Computed values

Within PBEsol, Ce2TiO6 (No. 164) is found to have a lattice parameter along the a axis of 3.754 Å, a cell parameter along the c axis of 8.688 Å, a calculated density of 6.641 g/cm3 and a mean NN distance of 2.158 Å.